Simulation summary

When BaCu₂O₂ (I4₁/amd) (-1.5% biaxial strain in the (110) plane) is calculated with LDA, the energy relative to the unstrained structure is 2.831 meV atom⁻¹ and the average in-plane stress (tensile positive) is -1.971 GPa. We ran r2SCAN on AgK₅O₂Se (P4/mmm) (+2% uniaxial strain along [001]) and found that its energy relative to the unstrained structure is 1.813 meV atom⁻¹ and its uniaxial stress (tension positive) is 0.974 GPa. When Ru₂SiTi (Fm3̄m) (+1% uniaxial strain along [110], other dimensions held) is calculated with LAK, the energy relative to the unstrained structure is 1.825 meV atom⁻¹ and the uniaxial stress (tension positive) is 4.330 GPa. We ran PET-MAD-S 1.6 (machine-learned potential) on B2 HfRu (Pm-3m) (+3% uniaxial strain along [111]) and found that its energy relative to the unstrained structure is 7.153 meV atom⁻¹ and its uniaxial stress (tension positive) is 4.469 GPa. We ran PET-OMAD-S+D3(BJ) (machine-learned potential) on BaGeAs2O8 (C2/m) (+0.8% biaxial strain in the (001) plane) and found that its energy relative to the unstrained structure is 0.974 meV atom⁻¹ and its average in-plane stress (tensile positive) is 1.403 GPa. We ran PET-OMat-S (machine-learned potential) on C₆CrNb₂Ta₃ (P3m1) (-4.5% uniaxial strain along [1-100], other dimensions held) and found that its energy relative to the unstrained structure is 37.63 meV atom⁻¹ and its uniaxial stress (tension positive) is -26.11 GPa. We ran PET-OMat-S (machine-learned potential) on BaFe₂O₆Sr (P4/mmm) (+4.5% shear strain between [001] and [100]) and found that its energy relative to the unstrained structure is 6.837 meV atom⁻¹ and its stress in shear is 3.872 GPa. When V4CuNi3 (Fmm2) (+1.5% biaxial strain in the (001) plane) is calculated with r2SCAN (remark: doubtful), the energy relative to the unstrained structure is 5.858 meV atom⁻¹. When N₃Ti₂Y (I4/mmm) (-1% biaxial strain in the (001) plane) is calculated with r2SCAN, the energy relative to the unstrained structure is 3.845 meV atom⁻¹ and the average in-plane stress (tensile positive) is -5.297 GPa. When AlN₃Ti₄ MAX phase (+1.8% shear strain between [1-100] and [11-20]) is calculated with r2SCAN, the energy relative to the unstrained structure is 1.713 meV atom⁻¹ and the stress in shear is 2.809 GPa. We ran Stillinger-Weber (force field) on Cd₅Hg₂Te₇ (R3m) (+3% biaxial strain in the (0001) plane, other dimensions held) and found that its energy relative to the unstrained structure is 18.14 meV atom⁻¹ and its average in-plane stress (tensile positive) is 2.708 GPa. When Ga₄GePb₄S₁₂ (P4̄2₁c) (+3.6% biaxial strain in the (001) plane) is calculated with r2SCAN, the energy relative to the unstrained structure is 11.78 meV atom⁻¹ and the average in-plane stress (tensile positive) is 2.018 GPa. We ran PBEsol on B₆Bi₃PSb₂ (P3m1) (+1.6% uniaxial strain along [1-100]) and found that its energy relative to the unstrained structure is 2.431 meV atom⁻¹ and its uniaxial stress (tension positive) is 2.781 GPa. When In₃Ni₂ (P3̄m1) (-2.4% uniaxial strain along [0001]) is calculated with SG4 (remark: doubtful), the energy relative to the unstrained structure is 6.290 meV atom⁻¹. When Al₇Co₃Ni₂Pt₂ (P2/m) (+3% shear strain between [010] and [100]) is calculated with SevenNet-l3i5 (machine-learned potential), the energy relative to the unstrained structure is 2.736 meV atom⁻¹ and the stress in shear is 2.314 GPa. We ran SevenNet-l3i5 (machine-learned potential) on Co₃Fe₃Ni (I4mm) (-1.2% biaxial strain in the (110) plane) (remark: doubtful: it relaxed to a cell whose proportions differ from the given one's by over 8%) and found that its energy relative to the unstrained structure is 3.688 meV atom⁻¹ and its average in-plane stress (tensile positive) is -4.394 GPa. We ran MACE-MPA-0 (machine-learned potential) on W₂Zr₃ (I4/mmm) (-1.6% uniaxial strain along [001]) and found that its energy relative to the unstrained structure is 1.534 meV atom⁻¹ and its uniaxial stress (tension positive) is -1.469 GPa. We ran PBEsol on HgSe₇TeZn₇ (P3m1) (+1% uniaxial strain along [0001]) and found that its energy relative to the unstrained structure is 0.667 meV atom⁻¹ and its uniaxial stress (tension positive) is 0.967 GPa. When Al₅Co₂ (P6₃/mmc) (+1.6% biaxial strain in the (11-20) plane, other dimensions held) is calculated with EAM (force field) (remark: doubtful: the cells may differ in a second way, such as a distortion that only some of them made, so their differences needn't come from the stated change), the energy relative to the unstrained structure is -2.519 meV atom⁻¹ and the average in-plane stress (tensile positive) is -0.204 GPa. We ran PET-OMAD-S (machine-learned potential) on Cl₆KNaSr₂ (R3) (-1.6% biaxial strain in the (10-10) plane) and found that its energy relative to the unstrained structure is 1.210 meV atom⁻¹ and its average in-plane stress (tensile positive) is -0.415 GPa. When AlB2-type PuB2 (P6/mmm) (+3% uniaxial strain along [0001]) is calculated with PET-OMat-S (machine-learned potential) (remark: not the ground state), the energy relative to the unstrained structure is 5.934 meV atom⁻¹ and the uniaxial stress (tension positive) is 5.785 GPa. We ran PBEsol on rhombohedral perovskite AlBiO₃ (-1.2% uniaxial strain along [11-20]) and found that its energy relative to the unstrained structure is 1.239 meV atom⁻¹ and its uniaxial stress (tension positive) is -2.793 GPa. We ran MACE-MPA-0 (machine-learned potential) on Al4PAsSb2 (Cm) (+3% uniaxial strain along [001]) and found that its energy relative to the unstrained structure is 5.492 meV atom⁻¹ and its uniaxial stress (tension positive) is 2.311 GPa. We ran SevenNet-0 (machine-learned potential) on CoPd2 (Immm) (+2.25% biaxial strain in the (001) plane) and found that its energy relative to the unstrained structure is 10.12 meV atom⁻¹ and its average in-plane stress (tensile positive) is 5.003 GPa.